Nd2CdTe4 in Fd-3m / r2SCAN / crystal density: 5.69 g/cm^3 / decomposition energy (negative if stable): 50 meV per atom
Cu16Cd7InCmSn7Te24S8 in P1 / r2SCAN+rVV10 / crystal density: 6.00 g/cm^3 / decomposition energy (negative if stable): 62 meV per atom / cohesion energy: 3.32 eV atom⁻¹
AgGaAl2C in R-3m / r2SCAN / crystal density: 5.76 g/cm^3 / decomposition energy (negative if stable): 102 meV per atom / cohesion energy: 4.12 eV atom⁻¹ / D(EF): 0.20 per eV per atom
SrSi2S5 in R-3c / r2SCAN / crystal density: 2.65 g/cm^3 / decomposition energy (negative if stable): -6 meV per atom / cohesion energy: 4.47 eV atom⁻¹
PdAuRe2N4 in P-6m2 / r2SCAN / crystal density: 13.30 g/cm^3 / decomposition energy (negative if stable): -1 meV per atom
Cs16Ag7Bi8InBr48 in R-3 / HSE06 / crystal density: 4.64 g/cm^3
Be6BN4 in P-3m1 / r2SCAN / crystal density: 2.65 g/cm^3 / cohesion energy: 5.23 eV atom⁻¹ / D(EF): 0.057 per eV per atom
Zr6Pb2C3Bi4 in C2/m / r2SCAN / crystal density: 8.70 g/cm^3 / cohesion energy: 5.41 eV atom⁻¹ / D(EF): 0.238 per eV per atom
Cu2Ga in P-62m / r2SCAN / crystal density: 8.67 g/cm^3 / decomposition energy (negative if stable): 34 meV per atom / cohesion energy: 3.63 eV atom⁻¹ / D(EF): 0.25 per eV per atom
Ta3VSb12O32 in P1 / HSEsol / crystal density: 6.95 g/cm^3 / decomposition energy (negative if stable): 30 meV per atom
Mo3NiGe3Si in R3 / r2SCAN / crystal density: 8.47 g/cm^3 / decomposition energy (negative if stable): 162 meV per atom / cohesion energy: 4.85 eV atom⁻¹ / D(EF): 0.49 per eV per atom
Sb2Te in P-3m1 / r2SCAN+D4 / crystal density: 6.47 g/cm^3 / decomposition energy (negative if stable): 23 meV per atom / D(EF): 0.20 per eV per atom
Cs2Ba4Sc20Hf2Ge6N17 in I4/mmm / PBEsol / crystal density: 5.19 g/cm^3 / decomposition energy (negative if stable): 99 meV per atom / D(EF): 0.17 per eV per atom
Cu4Al4Si7Se10S8 in P1 / r2SCAN / crystal density: 3.58 g/cm^3 / decomposition energy (negative if stable): 32 meV per atom / cohesion energy: 4.06 eV atom⁻¹
La16Ni8O33 in P-4 / r2SCAN+U / crystal density: 6.99 g/cm^3 / decomposition energy (negative if stable): 15 meV per atom / D(EF): 0.04 per eV per atom
Be2GeSiN4 in I-4 / r2SCAN / crystal density: 4.13 g/cm^3 / decomposition energy (negative if stable): 7 meV per atom / cohesion energy: 5.47 eV atom⁻¹
Cu5Hg2BeGe2Te10 in C2 / r2SCAN / crystal density: 6.46 g/cm^3 / decomposition energy (negative if stable): 19 meV per atom / cohesion energy: 2.89 eV atom⁻¹ / D(EF): 0.26 per eV per atom
Cr23OsO72 in Pm / r2SCAN+rVV10 / crystal density: 3.20 g/cm^3 / cohesion energy: 4.74 eV atom⁻¹
Ni3Ta7O20 in Cmmm / r2SCAN / crystal density: 8.61 g/cm^3 / decomposition energy (negative if stable): 31 meV per atom / cohesion energy: 6.93 eV atom⁻¹ / D(EF): 0.15 per eV per atom
bixbyite In2O3 / r2SCAN / crystal density: 7.04 g/cm^3 / decomposition energy (negative if stable): -516 meV per atom / cohesion energy: 4.50 eV atom⁻¹ [measured: density = 7.18 g/cm³ (bcc), cohesive energy = 4.49 eV per atom]
Cs12O3Te2 in P21/m / r2SCAN+rVV10 / crystal density: 3.87 g/cm^3 / decomposition energy (negative if stable): 23 meV per atom / cohesion energy: 2.45 eV atom⁻¹ / D(EF): 0.28 per eV per atom
Cu3Au4Al7O14 in R-3m / r2SCAN / crystal density: 7.77 g/cm^3 / decomposition energy (negative if stable): 72 meV per atom / cohesion energy: 5.39 eV atom⁻¹
Zr3V2Sn3N in P6_3/mcm / r2SCAN / crystal density: 7.64 g/cm^3 / decomposition energy (negative if stable): -51 meV per atom / cohesion energy: 5.34 eV atom⁻¹ / D(EF): 0.57 per eV per atom
Pr2O2Te in I4/mmm / r2SCAN / crystal density: 6.68 g/cm^3 / decomposition energy (negative if stable): -182 meV per atom